{"compound": "LuThSe4", "space_group": "P4mm", "method": "optB86b-vdW", "formation energy [eV per atom]": -1.55}